| Compound | Symmetry | Case | Functional | Calculated Eg [eV] |
|---|---|---|---|---|
| HfTaTeSSe2 | Pm | +1.2% biaxial strain in the (001) plane | HSE12 | 0.00 |
| Pb5Se4Te | P-3m1 | - | HSE | 1.23 |
| ScTaZn4 | P6_3mc, #186 | - | HISS | 0.00 |
| MgY2Te4 | R-3m, #166 | - | HSE06+D3(BJ) | 1.79 |
| C10HgMn2O10 | P-1, #2 | under biaxial strain of +4.5% in the (010) plane, other dimensions fixed | HSE | 3.73 |
| YFeCd5 | P4/mmm | on the lattice of YFeIn5 | r²SCAN | 0.00 |
| C10H12N2 | Cc, #9 | at 0.5 GPa | r2SCAN0 | 4.75 |
| SrMgNi2Si2 | P-3m1 | on the lattice of SrMgPt2Si2 | HSE | 0.00 |
| Rh4Ni3PtGe4 | P-43m | at 12 GPa | HSE | 0.00 |
| CrCdO6I | P-31c | - | HSE | 2.75 |
| Pd8Li | I4/mmm, #139 | using the Pd8Cu cell parameters | HSE03 | 0.00 |
| Hf2TiO5 | Cmc2_1, #36 | at 4 GPa | HSE | 1.52 |